| Compound | System | Method | Remark | log10 of the site-normalized net reaction rate in s⁻¹ at 150 °C, with competing channels neglected | log10 of the site-normalized net reaction rate in s⁻¹ at 250 °C, with competing channels neglected | log10 of the site-normalized net reaction rate in s⁻¹ at 350 °C, with competing channels neglected |
|---|---|---|---|---|---|---|
| pristine W(110) | reaction SiH(NMe2)3 → Si(NMe2)3* + H* (SiH(NMe2)3 = tris(dimethylamino)silane) at a full inhibitor layer of butanethiol (bound by BuSH → C4H9* + S* + ½ H2; 2.7 per nm²), A = 1.48 nm², P = 10 Pa | transition-state theory on rev-vdW-DF2//r²SCAN+rVV10 | not checked against measurements; with estimated vibrations | -15.6 | -13.4 | -11.9 |